Simulation summary

| Crystal | Symmetry | Case | Theory | Remark | Minimum optical phonon frequency ω$_{min}$ at the Γ point (imaginary modes negative) [cm^-1] |
|---|---|---|---|---|---|
| InGaPSb | Pmm2 | - | r2SCAN | - | 62.27 |
| SrAl$_{2}$TiO$_{6}$ | P4/mmm | - | CHGNet 0.3.0 (machine-learned potential) | - | -422.4 |
| MnNiAs$_{2}$ | P$\bar{3}$m1 | - | MACE-MPA-0 (machine-learned potential) | not the ground state; doubtful: it relaxed to a cell whose proportions differ from the given one's by over 8% | 115.9 |
| LiBaAs | P$\bar{6}$m2 | -1.2% (0001) biaxial strain | SevenNet-l3i5 (machine-learned potential) | - | 63.27 |
| CdZnO2 | P3m1 | +2.25% biaxial strain in the (0001) plane, other dimensions held | PET-OMat-S (machine-learned potential) | - | 78.52 |
| TiCl$_{3}$ | - | 2D sheet | PBE | doubtful | -209.3 |
| wurtzite HgSe | - | - | PBEsol | - | 20.34 |
| hexagonal diamond Si | - | +1% (10$\bar{1}$0) biaxial strain | PBEsol | - | 98.33 |